{"formula": "CAN-type SiO2 at 338 K and 8 bar", "case": "10% CF4 in N2, emptied to 0.02 bar", "xc": "VASP (PBE-D3)", "working capacity [mmol/g]": 0.270, "share released [%]": 84.6}